## 2H-WSe2 (space group #194), complex formed by a W vacancy and O incorporated on the Se sublattice, 2H polytype, at the measured lattice, charge 0, Cs symmetry, atom: the defect's O, with 2 W as neighbours
r2SCAN results
remark: the ground state's spin is unsure
∠(W–O–W): 99 °